According to r2SCAN, monoclinic (P21/c) HfO2 with Ni on 3.12% of the cation sites and compensating vacancies on 1.56% of the O sites (stress-free, one quasi-random Hf31NiO63 cell) (remark: not checked against measurements) has an average ion-clamped dielectric constant ε_∞ of 4.54. According to HSE06, polar orthorhombic ZrO₂ (space group 29) with cation-site Ca at 9.38% and compensating O vacancies on 4.69% of the O sublattice (zero external stress, random alloy modelled by one Zr₂₉Ca₃O₆₁ SQS) (remark: not checked against measurements; the polar phase is strongly distorted) has an average ion-clamped dielectric constant ε_∞ of 4.49.